First-principles data

Compound	Symmetry	Case	Method	Remark	Result
Ti2V2C3	R3m	-1% (0001) biaxial strain	DFT (r2SCAN)	-	density of states within about 0.2 eV of the Fermi energy 0.426 states/eV per atom; E(ε) − E(0) 3.200 meV/atom; half-trace of the in-plane stress tensor (compression negative) -4.786 GPa
GaN4	C2/m	-	hybrid DFT (HSE06)	-	density of states within about 0.2 eV of the Fermi energy 0.252 states/eV per atom; Hill shear modulus 61.97 GPa; polycrystalline Young's modulus (Hill) 162.8 GPa; VRH Poisson's ratio 0.313; isotropic aggregate VP 7.190 km/s; transverse sound velocity vt of the polycrystalline aggregate 3.749 km/s
Ru2FeAl	Fm-3m	+0.8% (110) biaxial strain	DFT (PBEsol)	not the ground state	density of states within about 0.2 eV of the Fermi energy 0.727 states/eV per atom; Fermi-surface average of vF 3.148 10⁵ m/s; spin polarization near the Fermi level 57.99 %; maximum local spin moment 2.624 Bohr magnetons; spin-orbit-induced magnetic anisotropy energy (positive for an easy axis) 0.003 meV/atom; MAE density (easy axis if positive) 0.043 MJ/m³
Mg2Hf2Sc	I4/mmm	-	DFT (PBEsol)	-	density of states within about 0.2 eV of the Fermi energy 0.883 states/eV per atom; Hill shear modulus 39.23 GPa; polycrystalline Young's modulus (Hill) 98.83 GPa; elastic stiffness c11 122.3 GPa; elastic stiffness c12 37.03 GPa; elastic stiffness c13 51.56 GPa
RbRuS2	C2/c	-	DFT (LDA)	doubtful: the average over energy may be far from the value at the Fermi level itself, and can even change the other way	density of states within about 0.2 eV of the Fermi energy 0.688 states/eV per atom
PoSe3	Im-3m	+0.75% (001) biaxial strain	r2SCAN+SOC	-	density of states within about 0.2 eV of the Fermi energy 0.522 states/eV per atom; Fermi-surface average of vF 11.31 10⁵ m/s
SnBiSe2	P21/m	-	DFT (LDA)	-	density of states within about 0.2 eV of the Fermi energy 0.307 states/eV per atom
Sc5GaTe4	I4/m	P = 2 GPa	DFT (PBEsol)	-	density of states within about 0.2 eV of the Fermi energy 0.478 states/eV per atom
In6GaBi	P4/mmm	-	BLYP	-	density of states within about 0.2 eV of the Fermi energy 0.549 states/eV per atom
Zr2MoGe2	P4/mbm	-	DFT (PBEsol)	doubtful: the k-mesh, or the interpolation on it, may be too coarse	density of states within about 0.2 eV of the Fermi energy 0.280 states/eV per atom
Ba2LaCoO6	Fm-3m	-	vdW-DF2	-	density of states within about 0.2 eV of the Fermi energy 0.546 states/eV per atom; spin polarization near the Fermi level -99.71 %; maximum local spin moment 1.293 Bohr magnetons
NbCu2Co	P4/mmm	-	SCAN+rVV10	-	density of states within about 0.2 eV of the Fermi energy 1.049 states/eV per atom; Fermi-surface average of vF 3.185 10⁵ m/s
NbMo2Ru3	P-6m2	-	DFT (LDA)	-	density of states within about 0.2 eV of the Fermi energy 1.001 states/eV per atom
Ta2SiSeTe	P3m1	+2% uniaxial deformation along [1-100]	rSCAN	-	density of states within about 0.2 eV of the Fermi energy 0.267 states/eV per atom
Sn4Se5	I4/m	-	DFT (PBEsol)	-	density of states within about 0.2 eV of the Fermi energy 0.497 states/eV per atom
Ti2SnN	P63/mmc	+2% (0001) biaxial strain, out-of-plane dimension fixed	DFT (r2SCAN)	-	density of states within about 0.2 eV of the Fermi energy 0.697 states/eV per atom; E(ε) − E(0) 9.980 meV/atom; half-trace of the in-plane stress tensor (compression negative) 5.873 GPa
Sr2Au3AlPb4	P-4m2	-	WC	-	density of states within about 0.2 eV of the Fermi energy 0.392 states/eV per atom
CaFePtSi2	I-4m2	-	DFT (PBEsol)	-	density of states within about 0.2 eV of the Fermi energy 0.431 states/eV per atom
Ti2PBi	P63/mmc	-	vdW-DF2	-	density of states within about 0.2 eV of the Fermi energy 0.532 states/eV per atom; Hill shear modulus 49.49 GPa; polycrystalline Young's modulus (Hill) 124.2 GPa; elastic stiffness c11 137.7 GPa; elastic stiffness c12 58.80 GPa; elastic stiffness c13 57.78 GPa
Pd2Co3Ni2	R3m	-2% biaxial strain in the (11-20) plane	DFT (PBEsol)	-	density of states within about 0.2 eV of the Fermi energy 1.180 states/eV per atom; spin polarization near the Fermi level -72.18 %; maximum local spin moment 1.821 Bohr magnetons; E(ε) − E(0) 12.39 meV/atom; half-trace of the in-plane stress tensor (compression negative) -8.520 GPa
D022 NbAl3	I4/mmm	-1% biaxial strain in the (110) plane	HISS	-	density of states within about 0.2 eV of the Fermi energy 0.111 states/eV per atom; E(ε) − E(0) 3.696 meV/atom; half-trace of the in-plane stress tensor (compression negative) -3.889 GPa
MgNi2B2	I4/mmm	-	PBEsol+SOC	-	density of states within about 0.2 eV of the Fermi energy 0.535 states/eV per atom
ordered NbW0.2Mo0.8	P4/mmm	-	DFT (r2SCAN)	-	density of states within about 0.2 eV of the Fermi energy 0.631 states/eV per atom; Hill shear modulus 78.62 GPa; polycrystalline Young's modulus (Hill) 211.6 GPa; elastic stiffness c11 392.7 GPa; elastic stiffness c12 151.8 GPa; elastic stiffness c13 143.4 GPa
La3Ni4Ga2	C2/m	+1.6% (100) biaxial strain	DFT (PBEsol)	-	density of states within about 0.2 eV of the Fermi energy 0.774 states/eV per atom; E(ε) − E(0) 2.819 meV/atom; half-trace of the in-plane stress tensor (compression negative) 1.675 GPa
NbSnPtSe6	R3	at 1 GPa	rev-vdW-DF2	-	density of states within about 0.2 eV of the Fermi energy 0.489 states/eV per atom
YbAs	Fm-3m	-	DFT (r2SCAN)	-	density of states within about 0.2 eV of the Fermi energy 2.587 states/eV per atom; Fermi-surface average of vF 1.894 10⁵ m/s
vanadium dioxide (VO2)	Fmm2	-	DFT (LDA)	doubtful: the cell isn't fully relaxed	density of states within about 0.2 eV of the Fermi energy 0.716 states/eV per atom; Fermi-surface average of vF 1.777 10⁵ m/s; spin polarization near the Fermi level -35.86 %; maximum local spin moment 0.378 Bohr magnetons
YNiAl4Ge2	R-3m	-	DFT (LDA)	-	density of states within about 0.2 eV of the Fermi energy 0.210 states/eV per atom
Ni2AuSn4	R-3m	-	DFT (r2SCAN)	-	density of states within about 0.2 eV of the Fermi energy 0.348 states/eV per atom
Hf3ScAs2	P-4m2	-	rSCAN	-	density of states within about 0.2 eV of the Fermi energy 0.687 states/eV per atom
FeRh2Ga3	P4/mmm	-	SCAN	-	density of states within about 0.2 eV of the Fermi energy 0.267 states/eV per atom
Mg3LaSc2	P4/mmm	-	revTPSS	-	density of states within about 0.2 eV of the Fermi energy 1.099 states/eV per atom